Simulation summary

Si(111), with one H on each top Si atom, etch step (*Si)Ge(OH)3 + H2O(g) → *SiH + Ge(OH)4(g) (H2O breaking the last Ge-Si back bond), 1.15 nm² cell by transition-state theory on HSE06-D3(BJ)//r2SCAN+rVV10 (remark: r2SCAN+rVV10 missed its lab check on barriers) → log10 of the rate of crossing the barrier in s⁻¹ (from the gas at 1 Torr, per free site, 25 °C) -24.0, log10 of the rate of crossing the barrier in s⁻¹ (from the gas at 1 Torr, per free site, 250 °C) -13.0, log10 of the rate of crossing the barrier in s⁻¹ (from the gas at 1 Torr, per free site, 600 °C) -7.1, log10 of the rate constant of crossing the barrier in s⁻¹ (from the adsorbed state, 25 °C) -20.3, log10 of the rate constant of crossing the barrier in s⁻¹ (from the adsorbed state, 250 °C) -6.6, log10 of the rate constant of crossing the barrier in s⁻¹ (from the adsorbed state, 600 °C) 0.7
low-quartz SiO2 (0001) surface capped with F at 9.7 atoms per nm², etch step (*O)SiF3 + CF2(g) → SiF3-CF2-*O (CF2 inserting into the Si-O back bond; once the site has reacted with 1 HF), 1.44 nm² supercell by transition-state theory on rev-vdW-DF2//r2SCAN+rVV10 (remark: r2SCAN+rVV10 missed its lab check on barriers) → log10 of the rate of crossing the barrier in s⁻¹ (from the gas at 1 Torr, per free site, 25 °C) -15.8, log10 of the rate of crossing the barrier in s⁻¹ (from the gas at 1 Torr, per free site, 250 °C) -8.9, log10 of the rate of crossing the barrier in s⁻¹ (from the gas at 1 Torr, per free site, 600 °C) -5.1, log10 of the rate constant of crossing the barrier in s⁻¹ (from the adsorbed state, 25 °C) -8.3, log10 of the rate constant of crossing the barrier in s⁻¹ (from the adsorbed state, 250 °C) -0.5
chlorine-terminated Si(001)-2×1 surface, reaction GeH2(g) + Cl* → GeH2Cl* (insertion in a surface bond) at a surface Ge atom next to Si, surface cell area 2.36 nm² by transition-state theory on ωB97M-V//r2SCAN+rVV10 with a CCSD(T) cluster correction (remark: not checked against measurements; a barrierless path may exist) → log10 of the rate of crossing the barrier in s⁻¹ (from the gas at 1 Torr, per free site, 400 °C) 2.8, log10 of the rate of crossing the barrier in s⁻¹ (from the gas at 1 Torr, per free site, 600 °C) 2.6, log10 of the rate of crossing the barrier in s⁻¹ (from the gas at 1 Torr, per free site, 800 °C) 2.5, log10 of the rate of crossing the barrier in s⁻¹ (from the gas at 1 Torr, per free site, 1000 °C) 2.5, log10 of the rate constant of crossing the barrier in s⁻¹ (from the adsorbed state, 400 °C) 11.2, log10 of the rate constant of crossing the barrier in s⁻¹ (from the adsorbed state, 600 °C) 11.5